Simulation summary

bare GaAs (001) slab with a c(4×4)β surface reconstruction, reaction Si2H6(g) → SiH3* + SiH3* (dissociative adsorption) at the two atoms of one dimer (bare As and bare As), mid-block dimer, 1.28 nm² periodic cell; transition-state theory on rev-vdW-DF2//r2SCAN+rVV10 (remark: r2SCAN+rVV10 missed its lab check on barriers); log rate (base 10, s⁻¹ per free site) with the gas at 1 Torr as the initial state, at 400 °C: -8.7; log rate (base 10, s⁻¹ per free site) with the gas at 1 Torr as the initial state, at 550 °C: -6.7; log rate (base 10, s⁻¹ per free site) with the gas at 1 Torr as the initial state, at 700 °C: -5.3; log10 k_ads→TS (k in s⁻¹) at 400 °C: -0.7; log10 k_ads→TS (k in s⁻¹) at 550 °C: 1.6; log10 k_ads→TS (k in s⁻¹) at 700 °C: 3.2
Si(111):H with one H per top Si, etch step (*Si)Si(OH)3 + H2O(g) → *SiH + Si(OH)4(g) (H2O breaking the last Si-Si back bond), cell area 1.15 nm²; transition-state theory on r2SCAN+rVV10 (remark: this method missed its lab check on barriers; the reference surface relaxed to a lower form); lg(r/s⁻¹) per free surface site at 25 °C, starting from the gas at a pressure of 1 Torr: -13.5; lg(r/s⁻¹) per free surface site at 250 °C, starting from the gas at a pressure of 1 Torr: -6.9; lg(r/s⁻¹) per free surface site at 600 °C, starting from the gas at a pressure of 1 Torr: -3.3; log10 k_ads→TS (s⁻¹) at 25 °C, adsorbed state as reactant: -10.2; log10 k_ads→TS (s⁻¹) at 250 °C, adsorbed state as reactant: -0.6; log10 k_ads→TS (s⁻¹) at 600 °C, adsorbed state as reactant: 4.5
β-Si3N4(0001) substrate with reactive-site densities of 6.0 NH2/nm² and 6.0 NH/nm², reaction N-SiHCl2* + NH3 → N-SiHCl(NH2)* + HCl (co-reactant's ligand exchange; following N-H* + SiHCl3 → N-SiHCl2* + HCl; the grafted Si is bonded to one NH of the surface), surface supercell of 1.50 nm²; transition-state theory on HSE06-D3(BJ)//r2SCAN+rVV10 (remark: r2SCAN+rVV10 missed its lab check on barriers; the products lie above the transition state); log rate (base 10, s⁻¹ per free site) with the gas at 1 Torr as the initial state, at 100 °C: 1.9; log rate (base 10, s⁻¹ per free site) with the gas at 1 Torr as the initial state, at 200 °C: 1.9; log rate (base 10, s⁻¹ per free site) with the gas at 1 Torr as the initial state, at 300 °C: 2.0; log rate (base 10, s⁻¹ per free site) with the gas at 1 Torr as the initial state, at 400 °C: 2.0; log10 k_ads→TS (k in s⁻¹) at 100 °C: 9.6; log10 k_ads→TS (k in s⁻¹) at 200 °C: 10.6
(101) surface of α-cristobalite SiO2 with a single-silanol density of 4.9 nm⁻², etch step (*O)3SiCl + HCl(g) → (*O)2SiCl2 + *OH (HCl breaking the Si-O back bond), in-plane cell area of 1.63 nm²; transition-state theory on HSE06-D3(BJ)//r2SCAN+rVV10 (remark: r2SCAN+rVV10 missed its lab check on barriers); log10 of the rate of passage through the TS in s⁻¹ per free site from the gas-phase reactant at 1 Torr and 25 °C: -22.8; log10 of the rate of passage through the TS in s⁻¹ per free site from the gas-phase reactant at 1 Torr and 250 °C: -12.2; log10 of the rate of passage through the TS in s⁻¹ per free site from the gas-phase reactant at 1 Torr and 600 °C: -6.4; log10 of the elementary-step rate constant in s⁻¹ from the adsorbed state at T = 25 °C: -18.4; log10 of the elementary-step rate constant in s⁻¹ from the adsorbed state at T = 250 °C: -5.4; log10 of the elementary-step rate constant in s⁻¹ from the adsorbed state at T = 600 °C: 1.4
Si0.5Ge0.5(100)-(2×1) with its dimer atoms each bearing one H, etch step (*Si)2(*SiH)GeH + HF(g) → (*Si)2GeHF + *SiH2 (HF breaking the Ge-Si dimer bond), Ge site with initial d(Ge–H) = 1.54 Å and d(Ge–Si) = 2.40, 2.41, 2.44 Å, 1.22 nm² supercell; transition-state theory on ωB97M-V//r2SCAN+rVV10 (remark: r2SCAN+rVV10 missed its lab check on barriers; one random arrangement of the alloy); lg(r/s⁻¹) per free surface site at 25 °C, starting from the gas at a pressure of 1 Torr: -23.2; lg(r/s⁻¹) per free surface site at 250 °C, starting from the gas at a pressure of 1 Torr: -11.8; lg(r/s⁻¹) per free surface site at 600 °C, starting from the gas at a pressure of 1 Torr: -5.6; log10 k_ads→TS (s⁻¹) at 25 °C, adsorbed state as reactant: -16.4
HfF4(100) carrying one additional HfF4 formula unit, ligand transfer F* + SiCl4 → Cl* + SiFCl3, which hands Cl to the added Hf atom (originally bonded to 6 F), cell area 1.52 nm²; transition-state theory on rev-vdW-DF2//r2SCAN+rVV10 (remark: r2SCAN+rVV10 missed its lab check on barriers); lg(r/s⁻¹) per free surface site at 150 °C, starting from the gas at a pressure of 1 Torr: -3.8; lg(r/s⁻¹) per free surface site at 250 °C, starting from the gas at a pressure of 1 Torr: -3.1; lg(r/s⁻¹) per free surface site at 350 °C, starting from the gas at a pressure of 1 Torr: -2.5; log10 k_ads→TS (s⁻¹) at 150 °C, adsorbed state as reactant: 3.9; log10 k_ads→TS (s⁻¹) at 250 °C, adsorbed state as reactant: 5.3; log10 k_ads→TS (s⁻¹) at 350 °C, adsorbed state as reactant: 6.3
otherwise H-passivated GaN(0001) slab in which one Si replaces the nearest like top-layer atom not bonded to the reactive site, reaction NH3(g) + CH3* → NH2* + CH4(g) (exchange with a surface group; the molecule's H atom bonds to the surface group's C atom, and the rest of the molecule stays on the surface) at a surface Ga atom, H adatoms at 0.75 per surface atom, one of them on an adjacent Ga, 1.05 nm² cell; transition-state theory on RPBE//r2SCAN+rVV10 (remark: not checked against measurements); log rate (base 10, s⁻¹ per free site) with the gas at 1 Torr as the initial state, at 700 °C: 0.2; log rate (base 10, s⁻¹ per free site) with the gas at 1 Torr as the initial state, at 900 °C: 0.6; log rate (base 10, s⁻¹ per free site) with the gas at 1 Torr as the initial state, at 1100 °C: 0.8; log10 k_ads→TS (k in s⁻¹) at 700 °C: 5.8; log10 k_ads→TS (k in s⁻¹) at 900 °C: 7.0; log10 k_ads→TS (k in s⁻¹) at 1100 °C: 7.9
Cl-covered Ge(111), reaction SiH2Cl2(g) + Cl* → H* + SiHCl3(g) (exchange with a surface group; the two bonds swap partners) at a surface Ge atom, 1.25 nm² cell; transition-state theory on rev-vdW-DF2//r2SCAN+rVV10 (remark: not checked against measurements); log rate (base 10, s⁻¹ per free site) with the gas at 1 Torr as the initial state, at 300 °C: -12.8; log rate (base 10, s⁻¹ per free site) with the gas at 1 Torr as the initial state, at 400 °C: -10.7; log rate (base 10, s⁻¹ per free site) with the gas at 1 Torr as the initial state, at 500 °C: -9.2; log10 k_ads→TS (k in s⁻¹) at 300 °C: -3.7; log10 k_ads→TS (k in s⁻¹) at 400 °C: -1.5; log10 k_ads→TS (k in s⁻¹) at 500 °C: 0.2
AlN(10-10), with one NH2 on each top Al and one H on each top N, reaction NH2* + H2S → SH* + NH3 (surface group's replacement), 0.93 nm² cell; transition-state theory on rev-vdW-DF2//r2SCAN+rVV10 (remark: not checked against measurements); lg(r/s⁻¹) per vacant site for reaction from the gas phase at 100 °C and 1 Torr: -9.2; lg(r/s⁻¹) per vacant site for reaction from the gas phase at 200 °C and 1 Torr: -7.0; lg(r/s⁻¹) per vacant site for reaction from the gas phase at 300 °C and 1 Torr: -5.5; lg(r/s⁻¹) per vacant site for reaction from the gas phase at 400 °C and 1 Torr: -4.4; log10 of the rate constant of crossing the barrier in s⁻¹ (from an intermediate, 100 °C): -2.9; log10 of the rate constant of crossing the barrier in s⁻¹ (from an intermediate, 200 °C): 0.3
Si(001)-(2×1):H with a single C atom directly beneath the reaction site, reaction SiCl2(g) + H* → SiHCl2* (insertion in a surface bond) at a surface Si atom, surface supercell of 2.36 nm²; transition-state theory on RPBE//r2SCAN+rVV10 (remark: not checked against measurements); log rate (base 10, s⁻¹ per free site) with the gas at 1 Torr as the initial state, at 400 °C: -5.4; log rate (base 10, s⁻¹ per free site) with the gas at 1 Torr as the initial state, at 600 °C: -3.8; log rate (base 10, s⁻¹ per free site) with the gas at 1 Torr as the initial state, at 800 °C: -2.8; log rate (base 10, s⁻¹ per free site) with the gas at 1 Torr as the initial state, at 1000 °C: -2.1
hydroxylated (111) surface of bixbyite-type In2O3, bearing 3.4 bridging OH groups per square nanometre, reaction O-GaMe2* + H2O → O-GaMe(OH)* + CH4 (co-reactant's ligand exchange; following O-H* + GaMe3 → O-GaMe2* + CH4; the grafted Ga is bonded to one O and one OH of the surface), surface supercell of 1.78 nm²; transition-state theory on r2SCAN+rVV10 (remark: this method missed its lab check on barriers; the barrier may be largely the molecule's release from another site); log rate (base 10, s⁻¹ per free site) with the gas at 1 Torr as the initial state, at 200 °C: -1.0; log rate (base 10, s⁻¹ per free site) with the gas at 1 Torr as the initial state, at 300 °C: -0.4; log rate (base 10, s⁻¹ per free site) with the gas at 1 Torr as the initial state, at 400 °C: 0.1; log10 k_ads→TS (k in s⁻¹) at 100 °C: -4.9; log10 k_ads→TS (k in s⁻¹) at 200 °C: -0.9; log10 k_ads→TS (k in s⁻¹) at 300 °C: 1.6
bare anatase TiO2(101), ligand transfer O* + SO2Cl2 → O-SO2Cl* + Cl*, which hands Cl to a top Ti atom (originally bonded to 5 O), cell area 1.55 nm²; transition-state theory on HSE06-D3(BJ)//r2SCAN+rVV10 (remark: not checked against measurements); lg(r/s⁻¹) per free surface site at 150 °C, starting from the gas at a pressure of 1 Torr: -5.0; lg(r/s⁻¹) per free surface site at 250 °C, starting from the gas at a pressure of 1 Torr: -4.0; lg(r/s⁻¹) per free surface site at 350 °C, starting from the gas at a pressure of 1 Torr: -3.3; log10 k_ads→TS (s⁻¹) at 150 °C, adsorbed state as reactant: -2.0; log10 k_ads→TS (s⁻¹) at 250 °C, adsorbed state as reactant: 0.6; log10 k_ads→TS (s⁻¹) at 350 °C, adsorbed state as reactant: 2.4
clean (110)-oriented Al0.5Ga0.5As surface, reaction PH3(g) → PH2* + H* (dissociative adsorption; PH2 goes to the Ga atom and H to the As atom) at two bonded surface atoms (bare Ga and bare As), surface supercell of 1.36 nm²; transition-state theory on HSE06-D3(BJ)//r2SCAN+rVV10 (remark: r2SCAN+rVV10 missed its lab check on barriers; one random arrangement of the alloy); log rate (base 10, s⁻¹ per free site) with the gas at 1 Torr as the initial state, at 400 °C: -1.2; log rate (base 10, s⁻¹ per free site) with the gas at 1 Torr as the initial state, at 550 °C: -0.5; log rate (base 10, s⁻¹ per free site) with the gas at 1 Torr as the initial state, at 700 °C: 0.0; log10 k_ads→TS (k in s⁻¹) at 400 °C: 2.2; log10 k_ads→TS (k in s⁻¹) at 550 °C: 4.1; log10 k_ads→TS (k in s⁻¹) at 700 °C: 5.4
adsorbate-free InP(110), reaction Si2H6(g) → SiH3* + SiH3* (dissociative adsorption; SiH3 goes to the In atom and SiH3 to the P atom) at two top atoms that surface each other across a trough (bare In and bare P), simulation cell of area 1.47 nm²; transition-state theory on rev-vdW-DF2//r2SCAN+rVV10 (remark: r2SCAN+rVV10 missed its lab check on barriers); lg(r/s⁻¹) per vacant site for reaction from the gas phase at 400 °C and 1 Torr: -1.0; lg(r/s⁻¹) per vacant site for reaction from the gas phase at 550 °C and 1 Torr: -0.5; lg(r/s⁻¹) per vacant site for reaction from the gas phase at 700 °C and 1 Torr: -0.1; log10 surface reaction rate constant (s⁻¹, from the adsorbed state, 400 °C): 5.4; log10 surface reaction rate constant (s⁻¹, from the adsorbed state, 550 °C): 6.5; log10 surface reaction rate constant (s⁻¹, from the adsorbed state, 700 °C): 7.3
α-AlF3(01-12) decorated with a single added AlF3 unit, ligand transfer F* + SiCl4 → Cl* + SiFCl3, which hands Cl to the added Al atom (originally bonded to 5 F; already with 1 Cl in place of as many F), cell area 1.92 nm²; transition-state theory on HSE06-D3(BJ)//r2SCAN+rVV10 (remark: r2SCAN+rVV10 missed its lab check on barriers; a lower path may exist; the barrier may be largely the molecule's release from another site); lg(r/s⁻¹) per free surface site at 150 °C, starting from the gas at a pressure of 1 Torr: -7.0; lg(r/s⁻¹) per free surface site at 250 °C, starting from the gas at a pressure of 1 Torr: -5.3; lg(r/s⁻¹) per free surface site at 350 °C, starting from the gas at a pressure of 1 Torr: -4.2; log10 k_ads→TS (s⁻¹) at 150 °C, adsorbed state as reactant: -2.6; log10 k_ads→TS (s⁻¹) at 250 °C, adsorbed state as reactant: 0.3; log10 k_ads→TS (s⁻¹) at 350 °C, adsorbed state as reactant: 2.3
F-covered monoclinic HfO2(-111), 18.3 F atoms/nm², ligand transfer F* + SOCl2 → Cl* + SOFCl, which hands Cl to a top Hf atom (originally bonded to 5 F and 3 O), cell area 1.31 nm²; transition-state theory on r2SCAN+rVV10 (remark: this method missed its lab check on barriers; a higher saddle may lie on the way; other bonds change too; the barrier may be largely the molecule's release from another site; the products lie above the transition state; the starting site has a lower form; the surface is metastable, as it has a lower form); lg(r/s⁻¹) per free surface site at 150 °C, starting from the gas at a pressure of 1 Torr: -3.0; lg(r/s⁻¹) per free surface site at 250 °C, starting from the gas at a pressure of 1 Torr: -2.2; lg(r/s⁻¹) per free surface site at 350 °C, starting from the gas at a pressure of 1 Torr: -1.7; log10 k_ads→TS (s⁻¹) at 150 °C, adsorbed state as reactant: 1.7; log10 k_ads→TS (s⁻¹) at 250 °C, adsorbed state as reactant: 3.9; log10 k_ads→TS (s⁻¹) at 350 °C, adsorbed state as reactant: 5.4